Simulation summary

Cu [Fm-3m], adsorbed atomic H on the (100) surface, unreconstructed, with the step along [011], on the vicinal (9 -1 1) surface with terraces 11.4 Å wide, one H per 7.6 Å of step, with H in the terrace's middle, bonded to 2 Cu of the terrace by DFT (PBEsol) => z − z(unrelaxed terrace) 1.08 angstrom, closest H-Cu contact 1.63 angstrom